Calculated properties

With PBEsol, we obtain for Hf2SnSiO8 [I-4m2] an energy of formation of -2.86 eV/atom.
In experiments on Ga2O3 (C2/m), the formation enthalpy is -1079.5 kJ/mol, or -2.2377 eV/atom. With LDA, we obtain for corundum-type Ga2O3 (remark: doubtful: it includes the strain energy of another functional's geometry) an energy of formation of -2.20 eV/atom.